Calculated properties

With r2SCAN+rVV10, we obtain for the band of the in-plane vibration of H bonded to three Ru (the higher in wavenumber of 2 such; one mode per cell) at the reacting site after the step N2H4 → NHNH2* + H* (N2H4 dissociates at a bond to H) on bare Ru(0001) surface (1.0 nm² cell) (remark: not checked against measurements; the product may have lower forms) an infrared intensity per cell for polarization perpendicular to the surface of 0.0 km/mol.
Calculations on a complex of N replacing O and Si replacing In in bixbyite In<sub>2</sub>O<sub>3</sub> (charge +3, C1 symmetry, local vibrational mode: the 2nd highest of 6, shared by the defect's N and Si) with RPBE at r2SCAN's lattice (remark: its lab check passed, but had no case like this) yield a ν<sub>harm</sub> of 769 1/cm.
With r2SCAN, we obtain for a Ga atom (bonded to 5 O; 3.46 Å from the defect) at interstitial H (charge -1; as a hydroxyl; nearest metals Ga at 2.4 Å, Ga at 2.5 Å, Ga at 2.5 Å, Ga at 2.6 Å and Ga at 2.7 Å) in am-Ga<sub>2</sub>O<sub>3</sub> (remark: such values missed their lab check; a learned potential made the glass; metals trap two of the electrons, and in HSE06 such forms are almost never as stable as charge +1; includes a lasting rearrangement of the glass) a gallium-71 quadrupolar coupling C_Q of 16.3 MHz and a quadrupolar asymmetry parameter η<sub>Q</sub> of 0.83.
With scalar-relativistic LDA, we obtain for the Os–Au pair (neutral atoms, isolated) (lowest electronic state found, relative to the separate atoms) (remark: not checked against measurements) a two-body interaction energy at 0.45 Å separation of 7854.1 eV, a two-body interaction energy at 0.5 Å separation of 5468.9 eV, a two-body interaction energy at 0.6 Å separation of 2799.5 eV, a two-body interaction energy at 0.7 Å separation of 1547.5 eV, a two-body interaction energy at 0.8 Å separation of 891.1 eV and a two-body interaction energy at 0.9 Å separation of 527.9 eV.
With transition-state theory on rev-vdW-DF2//r2SCAN+rVV10 (no better than guessing on published processes), we obtain for the initial uptake of RuO4 after the inhibitor thiophene (100 Pa; a layer with a one-molecule gap in each cell wherever it stays) on clean Ru(0001) vs. amorphous SiO<sub>2</sub> with 4.1 OH/nm² (precursor at 10 Pa) (remark: this method missed its lab check on sticking probabilities; first steps on ideal surfaces, not a film's selectivity; one patch of a glass that a learned potential made; the limits are for a further step that takes 1 s or no time; the slab has a lower form; this approach missed its lab check on selectivity; uptake on Ru(0001) may be too high) a lower limit of log_10[R<sub>uptake</sub>(Ru(0001))/R<sub>uptake</sub>(SiO<sub>2</sub>)] at 150 °C of 12.2, a lower limit of log_10[R<sub>uptake</sub>(Ru(0001))/R<sub>uptake</sub>(SiO<sub>2</sub>)] at 250 °C of 10.7, a lower limit of log_10[R<sub>uptake</sub>(Ru(0001))/R<sub>uptake</sub>(SiO<sub>2</sub>)] at 350 °C of 9.6, an upper limit of log10(R_Ru(0001)/R_SiO<sub>2</sub>) for uptake at 150 °C of 24.7, an upper limit of log10(R_Ru(0001)/R_SiO<sub>2</sub>) for uptake at 250 °C of 23.1 and an upper limit of log10(R_Ru(0001)/R_SiO<sub>2</sub>) for uptake at 350 °C of 21.9.
Calculations on B<sub>2</sub>H<sub>6</sub> on the clean bixbyite Y<sub>2</sub>O<sub>3</sub>(111) surface (coverage 0.52 per nm², reacted: split into BH4 (on Y) and BH2 (on O), 2 B-H bonds opened) with HSE06-D3//r2SCAN+rVV10 (remark: not checked against measurements; other products may be lower) yield an energy of reactive adsorption from the gas phase, negative for exothermic adsorption of -2.92 eV.
With r2SCAN, we obtain for an In atom (bonded to 4 O; to 5 O without the defect; 3.03 Å from the defect) at an O vacancy holding two H (charge +2; as one H on metal and a hydroxyl; the missing O was bonded to 2 In, 1 Ga and 1 Zn; nearest metals Ga at 1.9 Å, Zn at 2.4 Å, In at 2.7 Å, In at 3.0 Å and In at 3.7 Å) in amorphous In-Ga-Zn oxide (In:Ga:Zn = 3:2:1) (remark: not checked against measurements; a learned potential made the glass; without the cell's charged background, about 0.2 eV higher per unit of positive charge; with the core hole its sign may differ) an initial-state contribution to the In 1s binding energy shift from the average over In atoms in the defect-free film of 0.28 eV and an initial-state In 1s core-level binding energy shift relative to the same atom in the defect-free structure of 0.16 eV.
With RPBE//rev-vdW-DF2, we obtain for the reaction CH3CHOH* → CH2CHOH* + H* on Rh(111) a barrier height from the adsorbed reactant to the transition state of 0.73 eV.
Calculations on the gas-phase dissociation AlCl(OH)2⁺ → Al(OH)2 + Cl⁺ with ωB97M-V//ωB97X-D3(BJ) (remark: not checked against measurements) yield a fragmentation energy at 0 K of 7.07 eV.
With r2SCAN-D4//rev-vdW-DF2, we obtain for solid Ga(dmap)2Cl (molecular crystal, space group P-1, 2 formula units per primitive cell) (remark: the same calculation in rev-vdW-DF2 missed its lab check on differences between like compounds) a static energy of sublimation ΔE<sub>sub</sub>, phonons and molecular vibrations excluded of 106.8 kJ/mol, a subl. enthalpy (298 K) of 102.3 kJ/mol and a D4 dispersion correction to the static sublimation energy of 63.7 kJ/mol.
Calculations on the bound Cl–vacancy pair, with the vacancy on the Ni site, in Ni<sub>3</sub>Al (Pm-3m) (Cl next to 4 Ni and 4 Al) with r2SCAN (remark: run without spin, though r2SCAN would give the crystal moments) yield a q<sub>Bader</sub>(Cl) of -0.74 e and a QTAIM atomic basin volume of Cl of 14.5 Å3.
With RPBE on r2SCAN+rVV10 geometries, we obtain for one Ni atom on a free-standing octahedral (1T) HfS<sub>2</sub> monolayer missing one S atom from the upper face and a nearest S atom from the lower face (remark: not checked against measurements) a barrier to cross the sheet from its landing position of 1.42 eV.